Calculated properties

Compound & Case & Method & Remark & Result \\
\hline
wurtzite Zn0.67Mg0.33O with Ge on 2.08% of the cation sites and compensating vacancies on 2.08% of the cation sites & stress-free, one quasi-random Zn30Mg16GeO48 cell, single domain & DFT (LDA) & the same calculation in r2SCAN+rVV10 missed its lab check & d33 16.1 pm/V; d31 -7.1 pm/V; d15 -11.6 pm/V; d33,f (clamped film, along c) 7.87 pm/V \\
Si(100)-(2×1):F with one F per dimer atom & etch step (*Si)2(*SiF)CF + HF(g) → (*Si)(*SiF)CHF + *SiF (HF breaking the C-Si back bond; C in place of the reacting Si atom), cell area 1.18 nm² & r2SCAN+rVV10 & - & C-H distance at the transition state (a bond that the reaction forms) 1.45 Å; Si-F distance at the transition state (a bond that the reaction forms) 2.03 Å; scissile H–F bond length in the transition structure 1.12 Å; scissile C–Si bond length in the transition structure 2.53 Å; TS imaginary frequency (lower bound) 1037 cm⁻¹ \\